Computed values

PET-MAD-S 1.6 (machine-learned potential) predicts that W2 Zr3 (space group I4/mmm) has a bulk modulus B of 95 GPa. rev-vdW-DF2 predicts that NbMo2PtTe8 (space group P2/m) has a heat of formation of -0.13 eV atom⁻¹. PBEsol+SOC gives MnH2 (space group I4/mmm) (at 10 GPa) (remark: not the ground state) a N(E) within ~0.4 eV of EF of 0.830 states/eV per atom and a largest local magnetic moment (spin contribution) of 0.003 Bohr magnetons. r²SCAN+D3(BJ) predicts that ordered WSe1.25S0.75 (space group Cm) has a shortest S–X distance (X in the first shell) of 2.398 angstrom and a longest S bond length in the first coordination shell of 2.409 angstrom. vdW-DF predicts that Al1 Ga2 Hf1 Zn3 (space group C2/m) (C2/m chemical order, 33% hetero-pairs) has a calculated band gap Eg of 0.00 eV. r2SCAN predicts that S2 Se2 Sn7 Te3 (space group R-3m) ((0001) plane strained biaxially by +1.2%) has a lattice constant a of 4.380 angstrom, a c lattice constant of 72.72 angstrom, a calculated density of 5.921 g/cc, a mean nearest-neighbour distance of 3.031 angstrom, a shortest S–X distance (X in the first shell) of 2.953 angstrom and a longest S bond length in the first coordination shell of 2.963 angstrom. r2SCAN gives Co6 Fe1 Pd1 (space group Cmmm) a N(E) within ~0.2 eV of EF of 0.755 states/eV per atom, a DOS spin polarization near EF of -66.94 %, an arithmetic mean of the Voigt and Reuss shear moduli of 69.11 GPa, an E_Hill of 185.8 GPa, a largest local magnetic moment (spin contribution) of 3.076 Bohr magnetons and a Poisson's ratio from the Hill-averaged bulk and shear moduli of 0.344. r2SCAN predicts that Co4 Fe4 Ni1 Pt1 (space group Amm2) (under 10 GPa) has a N(E) within ~0.2 eV of EF of 0.691 states/eV per atom, a DOS spin polarization near EF of -67.43 % and a largest local magnetic moment (spin contribution) of 2.914 Bohr magnetons. AM05 predicts that cubic SrSnO3 (space group Pm-3m) (remark: doubtful) has a harmonic mean of the directional hole effective masses of 0.991 m_0. PBEsol gives Cd1 Ga2 La3 Rh2 (space group Amm2) a Debye temperature (elastic) of 188.8 K. rVV10 gives Hf1 Se4 Ta1 (space group P-3m1) a N(E) within ~0.4 eV of EF of 0.372 states/eV per atom, an arithmetic mean of the Voigt and Reuss shear moduli of 24.97 GPa, an E_Hill of 61.72 GPa, a stiffness matrix element C11 of 114.6 GPa, a stiffness matrix element C12 of 26.25 GPa and a stiffness matrix element C13 of 13.51 GPa. HSE06 predicts that Al6 Ni1 Ti1 (space group C2/m) (C2/m chemical order, 50% hetero-pairs) has a calculated band gap Eg of 0.00 eV. PBEsol+DMFT gives Al3 Co6 Hf2 Mo1 (space group P4/mmm) (biaxially strained by +3.6% in the (001) plane, cell otherwise fixed) a long-time d-shell moment in the paramagnet (maximum over sites) of 0.781 Bohr magnetons, a largest equal-time local magnetic moment of any d shell of 1.830 Bohr magnetons and a quasiparticle mass enhancement of 1.912. HSE06 predicts that As1 P1 Sr2 Zn1 (space group Cmc2_1) has a calculated band gap Eg of 1.31 eV. LDA gives MnIn2 (space group P4/mmm) a net spin moment of 0.86 μB per atom. PET-MAD-S 1.6 (machine-learned potential) gives dhcp Al ((0001) plane strained biaxially by +1.5%) a lowest zone-center optical phonon frequency (negative if imaginary) of 89.65 cm^-1. PBEsol gives HgS (space group P42/mnm) a heat of formation of -0.15 eV atom⁻¹. When HgS (phase not stated) is measured, the formation enthalpy is -58.16 kJ/mol, or -0.3014 eV/atom (298 K). LDA gives Al1 As1 Ga3 P3 (space group Pmm2) (remark: doubtful: it includes the strain energy of another functional's geometry) a heat of formation of -0.42 eV atom⁻¹. r2SCAN gives Nb6 W1 (space group I4/mmm) (remark: doubtful) a N(E) within ~0.2 eV of EF of 1.252 states/eV per atom. r2SCAN predicts that Au1 In1 Pd1 Zr1 (space group F-43m) ((111) plane strained biaxially by -2%) has a N(E) within ~0.2 eV of EF of 0.416 states/eV per atom, a mean carrier speed at the Fermi energy of 6.131 10⁵ m/s, an energy relative to the unstrained structure of 12.12 meV/atom and a mean in-plane stress σ∥ (positive = tensile) of -5.176 GPa. LDA gives Al1 La1 O1 (space group P4/nmm) (biaxially strained by +2% in the (001) plane, cell otherwise fixed) a N(E) within ~0.2 eV of EF of 0.562 states/eV per atom. WC predicts that Ba2 O6 Ta1 Ti1 (space group Fm-3m) (under 4.5 GPa) has a N(E) within ~0.2 eV of EF of 0.202 states/eV per atom. rev-vdW-DF2 predicts that I6 Nb1 V1 (space group P-31m) (+0.75% axial strain in the [11-20] direction) has a net spin moment of 0.28 μB per atom. HSE06 gives Pb4 S2 Sn1 Te3 (space group I4mm) ((001) plane strained biaxially by -1.6%) a cell volume per atom of 30.5 Å³ per atom.